DFT results

HfTi2Si6 in C222 / PET-OMat-S (machine-learned potential) / formation energy -0.48 eV per atom
gamma-PbGe4O9 / DFT-HSE06 / lowest optical phonon at the zone centre (negative if imaginary) 54.26 cm⁻¹
SrCa2NAs in P4/mmm / PET-OMAD-S+D3(BJ) (machine-learned potential) / volume 21.5 Å³ per atom
CdHg2SeTe2 in I-4m2 / DFT-PBEsol / shear modulus (Hill average) 13.55 GPa / Young's modulus (Hill average) 36.89 GPa / elastic constant C11 68.47 GPa / elastic constant C12 26.85 GPa / elastic constant C13 38.82 GPa / elastic constant C33 53.22 GPa
AlB2-type HfB2 in P6/mmm, +3% uniaxial strain along [11-20] / DFT-HSE06 / density of states within about 0.2 eV of the Fermi level 0.091 states/eV per atom / energy relative to the unstrained cell 15.82 meV/atom / uniaxial stress, positive in tension 16.81 GPa
CuHgInS3 in P1 / MACE-MPA-0 (machine-learned potential) / volume 23.6 Å³ per atom
ScAu2Sn in P4/mmm / OFR2 / formation energy -0.53 eV per atom
Mg4ZnS3Se2 in R3m, (0001)-plane biaxial strain: +0.5% / DFT-PBEsol (remark: without LO-TO splitting) / highest zone-center phonon 390 cm⁻¹